DFT (PBEsol) run on ScMnFeB2 (space group No. 119), neutral vacancy on the B sublattice, vs. pure elements, 25 atoms/cell finished: ΔEf = 2.6 eV
hybrid DFT (HSE06) run on MgZn3SeTe3 (space group No. 8), (010) surface plane, 10.7 Å thick layer finished: electron affinity χ = 3.2 eV
hybrid DFT (HSE06) run on Cd2Hg2STe3 (space group P1), neutral Te vacancy (site 3 of 3), 32-atom cell finished: calculated largest energy gap near the Fermi level = 1.299 eV, calculated HOMO-LUMO gap = 1.299 eV
DFT (PBEsol) run on Y2PtCu4Ga3 (space group P-4m2), neutral Ga-on-Y antisite, 30-atom cell finished: near-Fermi-level density of states (DOS, window half-width ≈ 0.4 eV) = 0.484 states/eV per atom
hybrid DFT (HSE06) run on Mg2BiAsO6 (space group No. 63) finished: calculated largest energy gap near the Fermi level = 4.863 eV, calculated HOMO-LUMO gap = 4.863 eV
hybrid DFT (HSE06) run on Zr4GaPN2 (space group P-6m2), neutral P interstitial, 32-atom cell finished: near-Fermi-level density of states (DOS, window half-width ≈ 0.4 eV) = 0.254 states/eV per atom
SevenNet-0 (machine-learned potential) run on Ta8Pb (space group No. 139) finished: volume = 19 Å³/atom
DFT (PBEsol) run on WRu2Ni2 (space group Fmm2) finished: near-Fermi-level density of states (DOS, window half-width ≈ 0.4 eV) = 1.223 states/eV per atom, Hill-averaged shear modulus GH = 115.4 GPa, Young's modulus (Voigt–Reuss–Hill average) = 305.2 GPa, ν (Hill average) = 0.322, polycrystalline longitudinal sound velocity = 5.778 km s⁻¹, speed of sound (shear waves, polycrystal) = 2.960 km s⁻¹
DFT (PBEsol) run on ScPd (space group No. 63), (110) surface plane, 9.4 Å thick layer finished: near-Fermi-level density of states (DOS, window half-width ≈ 0.2 eV) = 0.821 states/eV per atom
mTASK run on Sr2AuIn3 (space group Cm), (010) surface, 9.7 Å film finished: near-Fermi-level density of states (DOS, window half-width ≈ 0.2 eV) = 0.416 states/eV per atom
optPBE-vdW run on ditantalum silicide (space group No. 140), Ta-site Al, substituted fraction x = 1/16 finished: near-Fermi-level density of states (DOS, window half-width ≈ 0.4 eV) = 0.579 states/eV per atom
DFT (r2SCAN) run on YAgZrS4 (space group No. 74), S-site Br (next to 1 Ag, 2 Y and 1 Zr), substituted fraction x = 1/16 finished: ΔE_sub = 0.2 eV
optPBE-vdW run on TaSnSSe3 (space group No. 6), nanosheet, 4-layer slab finished: cleavage energy = 0.3 J m⁻²
DFT (r2SCAN) run on K2CuO2, (110)-oriented film, ~11 Å thick, indexed on the ordered crystal's axes finished: electron affinity χ = 3.5 eV
DFT (r2SCAN) run on WIrO4 (space group No. 65), (010) surface plane, 10.0 Å thick layer finished: surface energy = 1.1 J m⁻²
hybrid DFT (HSE06) run on rhombohedral barium titanium oxide, Ti-site Mg, substituted fraction x = 1/7 (remark: doubtful: it includes the strain energy of another functional's geometry) finished: ΔE_sub = 7.3 eV
DFT (r2SCAN) run on MgAg2SiS4 (space group I-42m) finished: B0 = 64 GPa
PET-OMat-S (machine-learned potential) run on BaIrGa2 (space group No. 166) (remark: without LO-TO splitting) finished: highest optical phonon frequency at Γ = 192 1/cm
DFT (PBEsol) run on MnBiS2Br (space group No. 12) (remark: not the ground state) finished: maximum local spin moment = 4.341 μB
DFT (PBEsol) run on CuBiS2 (space group Fdd2), (100) surface, 9.5 Å film finished: mean nearest-neighbour (NN) spacing = 2.351 Å, geometric slab thickness excluding atomic radii = 8.273 Å, minimum nearest-neighbour distance = 2.232 Å
hybrid DFT (HSE06) run on Tl3Cu3Ta2S8 (space group No. 1), S-site As (site 1 of 4), substituted fraction x = 1/16 finished: lattice constant a = 5.609 Å, lattice parameter b = 7.601 Å, lattice parameter c = 10.58 Å, avg. dopant–NN distance (3 neighbors) = 2.455 Å, atomic volume change ΔΩ/Ω0 = -0.259 %
AM05 run on A15 Mo3Pt (space group No. 223) finished: B0 = 297 GPa
hybrid DFT (HSE06) run on chalcopyrite ZnSiP2 (space group I-42d), Pb substituting for Si, 1 in 8 finished: calculated largest energy gap near the Fermi level = 1.861 eV, calculated HOMO-LUMO gap = 1.861 eV [measured: undoped ZnSiP2 (chalcopyrite, I-42d): band gap = 2.07 eV (pseudodirect)]
MACE-MPA-0 (machine-learned potential) run on Ga2AlSb3 (space group No. 36), (100) surface plane, 13.0 Å thick layer finished: surface energy = 0.4 J m⁻²
DFT (PBEsol) run on Y2IrNi (space group P21/m), (010) surface, 8.1 Å film finished: calculated band gap = 0.0 eV
hybrid DFT (HSE06) run on Ni3Ag3Sn2 (space group No. 25), neutral Ni antisite on the Sn site (site 2 of 2), vs. pure elements, 32 atoms/cell (remark: doubtful: it includes the strain energy of another functional's geometry) finished: ΔEf = 1.5 eV
DFT (PBEsol) run on ScVIr6 (space group No. 123) finished: calculated band gap = 0.0 eV
PET-OMat-S (machine-learned potential) run on TiRh2Co (space group No. 12) finished: volume = 13 Å³/atom
DFT (r2SCAN) run on HfMnIr2 (space group No. 225), (110) surface plane, 4.4 Å thick layer finished: work function Φ = 4.3 eV
SevenNet-0 (machine-learned potential) run on TiTa2NiAl8 (space group No. 69) finished: volume = 15 Å³/atom
hybrid DFT (HSE06) run on Pd16ON31 (space group No. 146) finished: calculated HOMO-LUMO gap = 0.000 eV
r2SCAN+D4 run on Cu2Al3 (space group No. 164), (11-20) surface plane, 4.1 Å thick layer finished: surface energy = 1.3 J m⁻²